{"compound": "tetragonal (P42/nmc) HfO2 with In on 6.25% of the cation sites and Ta on 6.25% of the cation sites", "system": "stress-free, one quasi-random Hf28In2Ta2O64 cell", "method": "r²SCAN+rVV10", "remark": "the tetragonal cell is distorted, and is tetragonal only on average", "effective coordination number of In": 5.8, "mean bond length of In [Å]": 2.170, "effective coordination number of Hf": 6.5, "mean bond length of Hf [Å]": 2.131, "effective coordination number of Ta": 5.1, "mean bond length of Ta [Å]": 1.967}